Q: What does r²SCAN give for SrSc₄Pd₅ (space group P4/mmm)?
A: The bulk modulus B0 is 96 GPa.